rev-vdW-DF2//r2SCAN+rVV10 gives CoCp(CO)2 adsorbed on hydroxylated monoclinic HfO2(001), with 7.6 bridging OH per nm² (coverage 0.95 per nm², intact) (remark: not checked against measurements) an adsorption energy, defined as E(adsorbate/surface) − E(surface) − E(free adsorbate) of -0.67 eV.

PBEsol on r2SCAN+rVV10 geometries gives a shorted capacitor of tetragonal (P4mm) PbZr0.5Ti0.5O3 (001) between TiC(001) electrodes (17 cation planes thick, ending in PbO, ordered alloy, rock-salt TiC strained to fit the film, abrupt single-domain model) (remark: not checked against measurements; the electrode is strained by up to 7.7%; a band edge is near the Fermi level in r2SCAN+rVV10, so carriers may spill into the film) an out-of-plane electric field Ez inside the film (negative if antiparallel to P) of -3.9 MV/cm.

HSE06 on r2SCAN geometries gives Zn₂SnO₄ (P₄₁₂₂) doped to 3.1×10²¹ cm⁻³ with Ce on the Sn sublattice (25% of sites) (periodic dopants in the neutral charge state, lattice vectors of the r2SCAN-relaxed undoped host, spin-orbit effects omitted) (remark: not checked against measurements; other states lie between the host-like edges) a calculated Eg between filled and empty bands (doped supercell, sampled k-points) of 3.494 eV.

r2SCAN gives a nearest-neighbor N(O)–C(O) pair in sapphire (Al₂O₃) (lowest-energy configuration for each charge state) (remark: not checked against measurements) a lowest eigenvalue of the elastic dipole tensor in charge state -1, with the Fermi level at the VBM (positive for lattice expansion) of -3.3 eV, an intermediate principal double-force moment of the defect (elastic dipole, positive = expansive), charge -1, Fermi level at the top of the valence band of 18.5 eV and a highest elastic dipole principal value for the defect with charge -1, Fermi level at the top of the valence band (expansion positive) of 22.2 eV.

r2SCAN-D4/SMD//B3LYP-D4 predicts that the conversion of HCl and Zn(OH)(TeH)(H₂O)₂ to ZnCl(OH)(H₂O)₂ and TeH₂ in an aqueous medium (undissociated solutes at 1 mol L⁻¹ in pure water, no explicit solvent molecules) (remark: checked against only a few measurements) has a G(products) − G(reactants) at 25 °C of -35.0 kJ/mol.

r2SCAN gives an O atom (bonded to 2 In and 2 Ga; 2.69 Å from the defect) at an O vacancy holding one H (charge -1; as H on metal; the missing O was bonded to 1 In and 3 Ga; nearest metals In at 1.5 Å, Ga at 1.7 Å, Ga at 2.1 Å, Ga at 2.7 Å and Ga at 3.0 Å) in amorphous In-Ga-O with In:Ga = 1:1 (remark: not checked against measurements; a learned potential made the glass; metals trap two of the electrons, and in HSE06 such forms are almost never as stable as charge +1; includes a lasting rearrangement of the glass; without the cell's charged background, about 0.2 eV higher per unit of positive charge; with the core hole its sign may differ) an initial-state O 1s core-level shift (CLS) from the mean O binding energy in the defect-free film of 0.04 eV and an initial-state ΔBE(O 1s) vs. the same atom without the defect of -0.05 eV.

r2SCAN predicts that an O atom (bonded to 1 In and 2 Ga; 3.78 Å from the defect) at interstitial H (charge -1; as H on metal; nearest metals In at 1.9 Å, Ga at 1.9 Å, Zn at 2.0 Å, Ga at 3.1 Å and Ga at 3.3 Å) in amorphous In-Ga-Zn-O (In:Ga:Zn = 1:3:2) (remark: not checked against measurements; a learned potential made the glass; usually not the lowest form at this charge; without the cell's charged background, about 0.2 eV higher per unit of positive charge; with the core hole its sign may differ) has an initial-state O 1s core-level shift (CLS) from the mean O binding energy in the defect-free film of -0.09 eV and an initial-state ΔBE(O 1s) vs. the same atom without the defect of -0.16 eV.

ωB97M-V//ωB97X-D3(BJ) gives gaseous Re(CH3N(CH3)NH)F5 a ground-state spin multiplicity (2S+1) of 2.

r2SCAN predicts that a nearest-neighbor Va(O)–Zr(Sc) pair in cubic Sc₂O₃ (q = +1, 6-fold coordinated Sc site, host Sc–O bond lengths 2.08–2.16 Å) (remark: such values missed their lab check) has an initial-state ΔEB(O 1s), defective minus perfect crystal, for a single atom 2.2 Å from the defect centre (lower signed value of 2 site types there) of 0.53 eV, an initial-state O 1s core-level binding energy shift relative to the pristine crystal for an atom 2.2 Å from the defect center (higher value of 2 inequivalent site types at that distance) of 0.59 eV, an initial-state O 1s core-level binding energy shift relative to the pristine crystal for an atom 2.4 Å from the defect center of 0.59 eV, an initial-state O 1s core-level binding energy shift relative to the pristine crystal for an atom 2.6 Å from the defect center of 0.56 eV, an initial-state ΔEB(O 1s), defective minus perfect crystal, for a single atom 3.0 Å from the defect centre (lower signed value of 2 site types there) of 0.29 eV and an initial-state O 1s core-level binding energy shift relative to the pristine crystal for an atom 3.0 Å from the defect center (higher value of 2 inequivalent site types at that distance) of 0.60 eV.

rev-vdW-DF2 predicts that solid Dy(thd)3(bipy) (molecular solid crystallizing in P1̄, primitive cell containing 2 formula units) (remark: this method missed its lab check on differences between like compounds) has a zero-point energy difference (gas − solid) of -5.6 kJ/mol.

r2SCAN+rVV10 on rev-vdW-DF2 geometries predicts that an ordered monolayer of the sulfonic acid C8H18O3S (R-SO3H → RSO3* + ½ H2, R = octyl) on bare (110)-oriented RuAl surface (surface density 3.99 molecules per nm², 1 in each cell) (remark: not checked against measurements; r2SCAN+rVV10's magnetism here may be an artefact) has a monolayer formation energy per molecule from the uncoated substrate and the vapor (negative values favorable) of -2.31 eV and a work function of the unfunctionalized surface of 4.81 eV.

RPBE gives Ru (space group Fm3̄m, cubic) (under uniaxial tension along [211], all other stress components relaxed) (remark: past the first instability in r2SCAN) a true stress in tension at 7.5% strain of 27.1 GPa, a true stress in tension at 10% strain of 33.1 GPa, a true stress in tension at 12.5% strain of 37.5 GPa, a true stress in tension at 15% strain of 40.4 GPa, a true stress in tension at 17.5% strain of 41.9 GPa and a true stress in tension at 20% strain of 42.0 GPa.

r2SCAN with half a core hole gives an O atom (neighbours In at 2.02 Å (which has 5 O), In at 2.08 Å (5 O), In at 2.12 Å (6 O)) in amorphous In-Ga-Zn-O (In:Ga:Zn = 10:1:1) (melt-quench model no. 7, without defects, 1 eV smearing, energy calibration from the experimental ZnO peak position) (remark: not checked against measurements; a learned potential made the glass) an oxygen K-edge photoabsorption cross section at peak 1 of 3 of 0.90 Mb, an O K-edge absorption cross section at the 2nd of 3 peaks of 1.02 Mb and a maximum cross-section of the 3rd of 3 peaks in the O K-edge absorption spectrum of 0.91 Mb.

RPBE//rev-vdW-DF2 gives HfHNF adsorbed on Hf/N-terminated HfN(100) (remark: the same calculation in rev-vdW-DF2 missed its lab check) a formation energy relative to Hf(s), HF(g), NH₃(g) and H₂(g) of -2.62 eV.

r2SCAN gives an O atom (bonded to 3 In and 1 Ga; to 3 In without the defect; 2.98 Å from the defect) at an O vacancy holding one H (charge -1; as H on metal; the missing O was bonded to 2 In and 1 Zn; nearest metals In at 1.5 Å, In at 1.8 Å, Zn at 2.1 Å, Ga at 3.3 Å and Zn at 3.5 Å) in low-density a-InGaZnO₄ model with ρ = 5.24 g·cm⁻³ (remark: not checked against measurements; a learned potential made the glass; it may ionize in a larger cell; metals trap two of the electrons, and in HSE06 such forms are almost never as stable as charge +1; without the cell's charged background, about 0.2 eV higher per unit of positive charge; with the core hole its sign may differ) an initial-state O 1s core-level shift (CLS) from the mean O binding energy in the defect-free film of -0.08 eV and an initial-state ΔBE(O 1s) vs. the same atom without the defect of 0.24 eV.

harmonic transition-state theory on RPBE//rev-vdW-DF2 predicts that the elementary step SiH₂I₂(ads) → SiHI₂(ads) + H(ads) on PF₃-precovered (2.9 nm⁻²) δ-Ni₂Si(100) with Ni termination, indexed in the b < a < c setting (supercell area of 1.05 nm²) (remark: the layer rearranges into a higher form than its reference, and a lower one may exist) has a lg(k_rev/s⁻¹) at 300 °C, site-normalised, unit coverages of 9.5 and a log10(sr) at 300 °C, with sr the reactive sticking coefficient without blocking by the layer of -1.2.